Computed values

| formula | space group | system | functional | remark | result | experiment |
|---|---|---|---|---|---|---|
| NbW2MoS8 | P3m1 | - | r2SCAN+D3(BJ) | - | density of electronic states g(E) within roughly 0.4 eV on either side of the Fermi level 0.195 states/eV per atom | - |
| Nb2MoO6 | P4_2/mnm | - | r²SCAN | - | volume per atom 11.6 Å^3/atom | - |
| SnGeSi2P4 | I-4 | - | PET-OMat-S (machine-learned potential) | - | elastic modulus C11 104.2 GPa; elastic modulus C12 54.06 GPa; elastic modulus C13 27.28 GPa; elastic modulus C33 45.82 GPa; elastic modulus C44 21.05 GPa | - |
| WSeTe | P6_3mc | (0001)-plane biaxial strain: +1.5%, cell clamped out of plane | r2SCAN+D3(BJ) | - | calculated bandgap 0.89 eV | - |
| CrI2O7 | Cmcm | - | PBE+U | - | a 10.43 angstrom; b 8.366 angstrom; length of lattice vector c 7.137 angstrom | - |
| BaSrZr2O6 | P4/mmm | biaxially strained by -0.75% in the (001) plane | PBE | - | hole conductivity effective mass (directional harmonic mean) 1.219 m0 | - |
| W6CdPbSe6 | P-6 | - | PET-OMat-S (machine-learned potential) | - | compression modulus 43 GPa | - |
| W3MoS4Se4 | Cm | +3% [001]/[010] shear strain | PBE+D3(BJ) | - | calculated bandgap 0.76 eV | - |
| TiCo | Pm-3m | - | PBEsol | not the ground state | a 2.937 angstrom; calculated density 7.002 g/cm³; average nearest-neighbor distance ⟨dNN⟩ 2.543 angstrom | a = 2.996 Å (CsCl type (B2)) |
| SbFeO3 | P4mm | - | r²SCAN | - | calculated bandgap 1.12 eV | - |
| zinc-blende GaBi | - | - | PBEsol+D3 | - | Poisson's ratio (Hill) 0.294; vL (polycrystal) 3.179 km s⁻¹; S-wave velocity of the polycrystalline material 1.718 km s⁻¹; θD from the mean sound velocity 181.6 K | - |
| ReTe2 | Pa-3 | - | PBE | - | volume per atom 23.6 Å^3/atom | - |